Calculated properties

Task: estimate the HSE06 (relaxed in HSE06) + transition-state theory with r2SCAN prefactors result for O_i defect in amorphous In-Ga oxide, cation ratio In:Ga = 2:1 (averaged across sites) (remark: a learned potential made the glass; not checked against measurements; it may sooner change its charge at most sites; a lower hop is often missed).
Answer: log10 Γ for the lowest-barrier hop of the O–O bond onto a different pair of O, Γ in s⁻¹, q = 0, 100 °C -5.3, log10 Γ for the lowest-barrier hop of the O–O bond onto a different pair of O, Γ in s⁻¹, q = 0, 250 °C 0.0 and log10 Γ for the lowest-barrier hop of the O–O bond onto a different pair of O, Γ in s⁻¹, q = 0, 400 °C 2.9

Task: estimate the ωB97M-V//ωB97X-D3(BJ) result for the reactant complex of the gas-phase ligand exchange CoCl2 + SiH(CH3)3 → CoHCl + SiCl(CH3)3 (quartet) (remark: not checked against measurements).
Answer: enthalpy relative to the separated reactants at 298 K -52.4 kJ/mol

Q: What does DFT (PBEsol) give for Hf randomly substituted for Ru in ruthenium [P6$_{3}$/mmc, hexagonal] (defect-to-lattice-site ratio 12.0:100)?
A: The typical Hf–Hf NN distance is 2.89 Å, the typical interatomic distance from hafnium to the closest ruthenium atom is 2.63 Å and the typical Ru–Ru NN distance is 2.60 Å.

Task: estimate the DFT (r2SCAN) result for InGaZnO4 (R3m) with W on 4% of the In sites (4.9×10²⁰ cm⁻³) (crystal with Ga and Zn in separate layers, periodic array of neutral dopants, at the undoped r2SCAN lattice, a competing form, site symmetry 3m) (remark: not checked against measurements).
Answer: excess energy over the preferred structure with the dopant on a site of 3m symmetry 0.65 eV, mean nearest-neighbour distance of tungsten 2.014 Å, shortest nearest-neighbour bond length at the tungsten atom 2.002 Å, longest W nearest-neighbor bond length 2.027 Å and off-site displacement of the tungsten atom 0.05 Å

Q: What does DD-r2SCAN give for Li on Zn's site next to N on O's site in InGaZnO4 [P2/m] (with its cations ordered, on the O site with 2 Ga + 2 Zn neighbours at a mean 2.03 Å, net spin 2 μB at charge +2 and 1 μB at charge +1, in a metastable form at charge +1) (remark: one charge is never the lowest (negative U); one vibration describes it poorly; from an extrapolated curve; such barriers missed their lab check, and real ones can be far lower)?
A: The classical barrier for hole capture at charge state +1 (configuration-coordinate diagram) is 0.02 eV.

Q: What does LAK ΔSCF on r2SCAN geometries give for an O atom (neighbours Ga at 1.83 Å (which has 4 O), Ga at 1.94 Å (4 O), In at 2.08 Å (5 O); 2.47 Å from the defect) at interstitial H (charge -1; as H on metal; nearest metals Ga at 1.6 Å, In at 2.0 Å, Ga at 2.7 Å, In at 2.7 Å and Ga at 3.3 Å) in amorphous In-Ga oxide (In:Ga = 1:1) (remark: not checked against measurements; a learned potential made the glass; usually not the lowest form at this charge; without the cell's charged background, about 0.2 eV higher per unit of positive charge)?
A: The O 1s core-level binding energy shift relative to the O average in the defect-free film is -0.09 eV.

Q: What does rev-vdW-DF2 give for Ir(Me-amd)(CO)2 adsorbed on Ir(111) precovered with 15.5 Zn per nm² (1.61 nm² cell, Me-amd: N,N'-dimethylacetamidinate)?
A: The net atoms-in-molecules (AIM) charge of the adsorbate is -0.37 e, the Δφ on adsorption is -0.67 eV and the highest harmonic vibrational frequency of the adsorbate is 3030 1/cm.

Q: What does hybrid DFT (HSE06) give for La on Zr's site next to a vacancy of O in ZrSiO4 [I41/amd] (charge +2, spin 1/2, about C1 symmetry, nucleus: Zr with 8 O at 2.05 to 2.31 Å, 2.12 Å from the atom with the most spin) (remark: the defect's images may have set the spin's place)?
A: The quadrupolar coupling constant of ⁹¹Zr is -21.9 MHz, the quadrupolar asymmetry parameter η$_{Q}$ is 0.74, the ∫(ρ↑ − ρ↓) dV over the atom's Voronoi cell is -0.014 electrons, the atomic s spin population ρ$_{s}$ (PAW sphere) is -0.003 electrons, the net p-electron spin within the atom's projector augmented-wave sphere is -0.001 electrons and the atomic d spin population ρ$_{d}$ (PAW sphere) is -0.010 electrons.

Q: What does ωB97M-V//ωB97X-D3(BJ) give for the gas-phase ligand exchange Ir(CH3)3F3 + Al(CH3)3 → Ir(CH3)4F2 + Al(CH3)2F?
A: The Eckart-barrier tunneling enhancement factor at the highest saddle point at 100 °C is 1, the Eckart-barrier tunneling enhancement factor at the highest saddle point at 200 °C is 1, the Eckart-barrier tunneling enhancement factor at the highest saddle point at 300 °C is 1 and the Eckart-barrier tunneling enhancement factor at the highest saddle point at 400 °C is 1.

Task: estimate the hybrid DFT (HSE06) result for interstitial H near the interface of amorphous HfO2 on amorphous SiO2 (0.8 Å into the amorphous HfO2 from interface 1, bonded to 1 O at charge +1, bonded to 2 Hf at charge -1) (remark: one site in one model; the H stays a proton, with its electrons on the stack's own atoms; this method missed its lab check).
Answer: A$_{iso}$(177Hf) of the atom with the highest spin population, q = 0 69.1 MHz

Task: estimate the hybrid DFT (HSE06) result for Sr replacing Al in wurtzite aluminum nitride [P6$_{3}$mc, hexagonal] (charge +2, spin 3/2, about Cs symmetry, nucleus: Al with 4 N at 1.87 to 1.92 Å, 1.92 Å from the atom with the most spin) (remark: the ground state is unsure; the isotropic part lacks core polarization).
Answer: principal ²⁷Al hyperfine coupling of smallest magnitude -8.23 MHz, intermediate-magnitude principal component of A(²⁷Al) -9.02 MHz and largest-magnitude principal value of the ²⁷Al hyperfine tensor -9.23 MHz

Task: estimate the DFT (r2SCAN) result for an O vacancy near the o-Hf$_{0.5}$Zr$_{0.5}$O$_{2}$(100)/a-Al$_{2}$O$_{3}$ interface (o-Hf$_{0.5}$Zr$_{0.5}$O$_{2}$, 4.6 Å from interface 2, 1×Hf + 2×Zr coordination) (remark: one site in one model; shallow levels aren't counted).
Answer: stable charge state (E$_{F}$ at VBM of orthorhombic Hf$_{0.5}$Zr$_{0.5}$O$_{2}$) 2 e and stable charge state with the Fermi level at the CBM of orthorhombic Hf$_{0.5}$Zr$_{0.5}$O$_{2}$ -2 e

Task: estimate the harmonic transition-state theory on rev-vdW-DF2 result for the reaction Rh(CH2CHCHCH2)(Cp)* → Rh(CH2CHCCH2)(Cp)* + H* on Rh(111) precovered with 1.9 (Cp) per nm² (periodic surface cell of 1.57 square nanometres) (remark: this method missed its lab check on clean surfaces' barriers; DFT didn't follow the whole path; may be too fast, as any rise to the separated fragments isn't counted).
Answer: log10 of the reactive uptake coefficient at 300 °C, excluding site blocking by the layer 0.0

Q: What does hybrid DFT (HSE06) give for complex of one oxygen vacancy and 2 hydrogen atoms near the a-HfO$_{2}$/a-Al$_{2}$O$_{3}$ interface (0.1 Å from interface 1 on the amorphous Al$_{2}$O$_{3}$ side) (remark: one site in one model; includes a wider rearrangement of the stack; this method missed its lab check)?
A: The trap energy E$_{T}$ − E$_{V}$ for the +2/0 transition, with respect to the a-HfO$_{2}$ valence band is 3.74 eV.

Q: What does r2SCAN ΔSCF on r2SCAN+rVV10 geometries give for an F atom (bonded to 3 Pd of the surface) of the adsorbed product of the step WF6 → WF5* + F* on clean Pd(111) surface (coverage = 0.95/nm2) (remark: not checked against measurements; the product may have lower forms)?
A: The ΔBE(F 1s) vs. F bonded to W in WF$_{6}$(g) (adsorbate-free surface work function Φ added) is -6.17 eV, the F 1s BE shift, initial-state part (adsorbate-free surface WF added, reference: F bonded to W in gas-phase WF$_{6}$) is -2.36 eV and the F 1s BE shift due to final-state effects, referenced to F bound to W in WF$_{6}$ vapor (WF of the adsorbate-free surface added to the BE) is -3.81 eV.

Task: estimate the optB88-vdW//rev-vdW-DF2 result for CHCNH(ads) → CHCN(ads) + H(ads) on CoSi$_{2}$(110) with mixed Co/Si termination (remark: the same calculation in rev-vdW-DF2 missed its lab check).
Answer: E$_{TS}$ − E$_{IS}$, with the adsorbed reactant as initial state 1.00 eV

Q: What does r2SCAN molecular dynamics give for the recoil ejection of AlCl from the surface of rearranged form of amorphous Al2O3 with OH, then modified (added HCl: 0.9 per nm²) (kick along the outward normal to the group fragment of 1 Al and 1 Cl as a whole, which has 4 Al-O bonds to the surface and whose Al lies 2.50 Å below the highest atom, 1.11 nm² cell at 0 K) (remark: not checked against measurements; a weaker kick already tears the group apart; a learned potential made the glass; the threshold for a recoil of one of its atoms alone could be quite different)?
A: The recoil ejection threshold is 20.0 eV and the threshold recoil energy / frozen-atom removal energy is 1.61.

Q: What does transition-state theory on RPBE with PBEsol's prefactor give for an isolated Al adatom at the B-type step (triangular microfacet) on Hf(0001) (remark: the same calculation in r2SCAN+rVV10 missed its lab check on barriers; the program warned about an electronic state)?
A: The downhill hop rate across the step edge, per path, 25 °C is 0.0010 s⁻¹, the downhill hop rate across the step edge, per path, 100 °C is 1.4 s⁻¹, the downhill hop rate across the step edge, per path, 250 °C is 5300 s⁻¹ and the downhill hop rate across the step edge, per path, 400 °C is 500000 s⁻¹.

Q: What does DFT (r2SCAN) give for H at an interstitial site in amorphous In-Hf-Zn oxide (In:Hf:Zn = 3:1:2 at. ratio) (145-atom model no. 1, E$_{F}$ = E$_{CBM}$, chemical potential from ½H$_{2}$) (remark: a learned potential made the glass; the activation energy is too high, to judge by measurements on In-Ga-Zn oxides)?
A: The sum of the lowest formation energy and the long-range migration barrier, charge +1 is 0.25 eV.

Q: What does LAK on r2SCAN geometries give for a Zn atom (bonded to 4 O; to 5 O without the defect; 2.33 Å from the defect) at an O vacancy (charge +2; the missing O was bonded to 1 Ga and 3 Zn; nearest metals Zn at 2.1 Å, Zn at 2.3 Å, Ga at 2.9 Å, Zn at 2.9 Å and Zn at 3.4 Å) in amorphous mixed oxide of indium, gallium and zinc in the atomic proportions 1:1:2 (remark: such values missed their lab check; a learned potential made the glass)?
A: The C_Q (e²qQ/h) of ⁶⁷Zn is -16.5 MHz.

Q: What does transition-state theory on PBEsol with r2SCAN+rVV10's prefactor give for an Ag monomer at a close-packed step on Al(100) (remark: the same calculation in r2SCAN+rVV10 missed its lab check on barriers)?
A: The hopping rate per path along the step edge, at its foot, at 25 °C is 390000 s⁻¹, the hopping rate per path along the step edge, at its foot, at 100 °C is 9.5e+06 s⁻¹, the hopping rate per path along the step edge, at its foot, at 250 °C is 3.6e+08 s⁻¹ and the hopping rate per path along the step edge, at its foot, at 400 °C is 2.7e+09 s⁻¹.

Task: estimate the optB86b-vdW on r2SCAN geometries result for vacancy-mediated Pt diffusion in molybdenum phosphide [P$\bar{6}$m2, hexagonal] (at a Mo lattice site with a paired Mo vacancy, rich limits bounded by the pure elements or by spontaneously forming vacancies, no competing compounds included) (remark: the same calculation in r2SCAN missed its lab check; a structure wasn't relaxed in its final electronic state; a saddle isn't fully relaxed; an upper bound; diffusion in real samples may be far faster).
Answer: Q with thermal equilibrium vacancies (Mo-rich limit) 5.75 eV and Q with thermal equilibrium vacancies (P-rich limit) 4.38 eV

Q: What does hybrid DFT (HSE06) give for Sn replacing Al in InAlP$_{2}$ [P$\bar{4}$m2, tetragonal] (remark: a lower state may be missing; a further charge may be stable; this method missed its lab check)?
A: The highest stable charge state is 1 e.

Task: estimate the DFT (r2SCAN) result for an O atom (bonded to 2 In and 2 Ga at 1.89 to 2.31 Å) in amorphous mixed oxide of indium, gallium and zinc in the atomic proportions 3:1:1 (pristine structure from quench run 8) (remark: such values missed their lab check; a learned potential made the glass).
Answer: ¹⁷O C_Q 1.73 MHz and η$_{Q}$ 0.56

Q: What does DFT (r2SCAN) give for an O atom (bonded to 2 Ga and 1 Zn; 2.49 Å from the defect) at an O vacancy holding one H (charge -1; as H on metal; the missing O was bonded to 2 Ga and 1 Zn; nearest metals Zn at 1.7 Å, Ga at 1.9 Å, Zn at 2.5 Å, Zn at 3.0 Å and Ga at 3.1 Å) in amorphous GaZnO_x (Ga/Zn = 1/1) (remark: not checked against measurements; a learned potential made the glass; metals trap two of the electrons; includes a lasting rearrangement of the glass; without the cell's charged background, about 0.2 eV higher per unit of positive charge; with the core hole its sign may differ)?
A: The initial-state ΔBE(O 1s) vs. the O mean in the defect-free film is -0.13 eV and the initial-state O 1s core-level binding energy shift relative to the same atom in the defect-free structure is -0.30 eV.

Task: estimate the hybrid DFT (HSE06) result for the O interstitial adjacent to Al on a lattice site in diamond cubic silicon (N↑ − N↓ equivalent to 0 μB at q = +1 and 1 μB at q = 0) (remark: one charge is never the lowest (negative U)).
Answer: mass-weighted atomic displacement between the relaxed +1 and 0 charge states 6.39 amu^½ Å and maximum ionic displacement between the +1 and 0 charge states 0.63 Å

Q: What does rev-vdW-DF2 give for adsorbed SiCl$_{3}$N(CH$_{3}$)$_{2}$ splitting into adsorbed N(CH$_{3}$)$_{2}$ and SiCl$_{3}$ on tetragonal MoSi$_{2}$(110) with Mo/Si termination (remark: not checked against measurements)?
A: The reaction energy at infinite separation of the adsorbed species is -0.12 eV.

Task: estimate the DFT (r2SCAN) result for a (0 0 1) slab of platinum silicide [Pnma, orthorhombic] (MnP-type structure (b < a < c), 17.9 Å slab relaxed in a 1×1 cell, cleaved between atomic planes 0.98 Å apart, Si-terminated on both sides, Si atom 1.90 Å below the outermost atom) (remark: in r2SCAN the structure is unstable, or nearly so, even before it's strained).
Answer: out-of-plane displacement Δz from the bulk site (positive outward) 0.12 Å, lateral atomic relaxation from the bulk-truncated position 0.13 Å, net Bader charge 1.34 e and closest Si-Pt contact 2.356 Å

Q: What does ωB97M-V/SMD//B3LYP-D4 with no outer waters give for the aqueous conversion of [Ce(C2H5O7P2)(OH)(H2O)4] (dodecahedral, singlet, ligand bound by 3 phosphoryl O, protonated at alcohol O and phosphoryl O) to [Ce(C2H5O7P2)(OH)(H2O)4] (square antiprismatic, singlet, ligand bound by 1 alcohol O and 2 phosphoryl O, protonated at phosphoryl O ×2) (ligand, in any protonation state: 1-hydroxyethane-1,1-diphosphonate) (remark: not checked against measurements)?
A: The ΔG⦵ at 25 °C is 1.4 kJ/mol.

Q: What does DD-PBE0 on HSE06 geometries give for Y replacing Zr adjacent to F replacing O in HZO [Pc, monoclinic] (spin-1/2 center of approximate C1 symmetry in the -1 charge state, on the O site bonded to 1 Hf and 2 Zr (mean bond length 2.11 Å), polar o-phase, Hf and Zr ordered on alternate (001) planes) (remark: this charge is never the stable one)?
A: The total net spin on fluorine atoms is 0.02 electrons, the total net spin on hafnium atoms is 0.12 electrons, the total net spin on oxygen atoms is 0.28 electrons, the total net spin on yttrium atoms is 0.00 electrons and the total net spin on zirconium atoms is 0.58 electrons.

Task: estimate the HSE06 on r2SCAN geometries result for InGaZnO4 (R3m) with Re on 11.1% of the In sites (1.4×10²¹ cm⁻³) (crystal with Ga and Zn in separate layers, periodic array of neutral dopants, at the undoped r2SCAN lattice, no spin-orbit coupling) (remark: not checked against measurements).
Answer: electron Fermi energy referenced to the conduction band edge 1.304 eV

Task: estimate the PBEsol + non-self-consistent spin-orbit coupling on rescaled r2SCAN geometries result for a free-standing (110) slab, 0.73 nm thick, of ditantalum silicide [I4/mcm, tetragonal] (7 atomic layers thick, terminated on each side by Ta 0.75 Å above the next Si plane before relaxation, current in the [001] direction at 300 K) (remark: not checked against measurements).
Answer: width-normalized ballistic conductance at ΔE$_{F}$ = -0.2 eV 4.77 G₀/nm, width-normalized ballistic conductance at ΔE$_{F}$ = -0.1 eV 4.54 G₀/nm, width-normalized ballistic conductance at ΔE$_{F}$ = +0.1 eV 5.80 G₀/nm and width-normalized ballistic conductance at ΔE$_{F}$ = +0.2 eV 6.06 G₀/nm